Calculations on the recoil ejection of HfF from the surface of fluorinated monoclinic HfO2(001), with 7.6 bridging F per nm² (kick along the outward normal to the group HfF as a whole with ligands that it shared with its neighbours, which has 4 Hf-O, 1 Hf-F and 1 F-Hf bonds to the surface and whose Hf lies 1.13 Å below the highest atom, 1.06 nm² cell at 0 K) with r²SCAN yield a mean Bader charge ⟨q_F⟩ of its bonding partners before the recoil of -0.76 e, a mean Bader charge ⟨q_Hf⟩ of its bonding partners before the recoil of 2.66 e and a mean Bader charge ⟨q_O⟩ of its bonding partners before the recoil of -1.28 e.